aurostibite (gold diantimonide), arsenic-on-antimony substitution, 1 of 16 replaced by DFT-PBE → substitution energy E_sub 0.2 eV
Ga3BAs4 (space group P-43m, No. 215), sulfur-on-arsenic substitution, 1 of 16 replaced by PET-OMat-S (machine-learned potential) → substitution energy E_sub 0.0 eV
La2Ti2O7 (space group Cmc21), Ce substituting for La (7-fold site), 1 in 8 by DFT-PBE → substitution energy E_sub 0.3 eV
CaAgGaSb2 (space group P3m1, No. 156), indium-on-calcium substitution, 1 of 6 replaced by DFT-PBEsol → substitution energy E_sub 2.1 eV
ZrSnTe4 (space group P-3m1, No. 164), bismuth-on-tin substitution, 1 of 4 replaced by rVV10 → substitution energy E_sub 0.2 eV
4H-zinc sulfide, gallium-on-zinc substitution (site 2 of 2), +1.6% (0001) epitaxial strain, dopant fraction 1/16 by DFT (LDA) (remark: doubtful: it includes the strain energy of another functional's geometry) → substitution energy E_sub 1.5 eV
Ga5AlP6 (space group C222, No. 21), silicon-on-phosphorus substitution (next to 4 Ga), 1 of 12 replaced by PET-OMAD-S (machine-learned potential) → substitution energy E_sub 1.6 eV
Si2GeC (space group P6_3mc, No. 186), nitrogen-on-carbon substitution, 1 of 8 replaced by PET-MAD-S 1.6 (machine-learned potential) → substitution energy E_sub 0.3 eV
HfTiO4 (hafnium titanate) (space group P2_12_12, No. 18), vanadium-on-titanium substitution, 1 of 4 replaced by DFT-PBE → substitution energy E_sub 2.3 eV
TiMoN2 (space group P6_3/mmc, No. 194), iron-on-titanium substitution, 1 of 8 replaced by SevenNet-l3i5 (machine-learned potential) → substitution energy E_sub 2.9 eV
Li2SrGeS4 (space group I-42m, No. 121), gallium-on-germanium substitution, +0.8% (001) epitaxial strain, dopant fraction 1/4 by DFT-PBE (remark: doubtful: it includes the strain energy of another functional's geometry) → substitution energy E_sub 0.6 eV
Zr2CN (space group Pmmm, No. 47), sulfur-on-nitrogen substitution, in-plane biaxial strain of +3%, (100) orientation (pseudocubic {110}), 1-in-8 substitution by RPBE (remark: doubtful: it includes the strain energy of another functional's geometry) → substitution energy E_sub 1.3 eV